First-principles data

DD-r²SCANH with spin-orbit coupling run on monoclinic Li₃Cu₃V₂O₈ in Pm, No. 6 finished: calculated band gap = 2.55 eV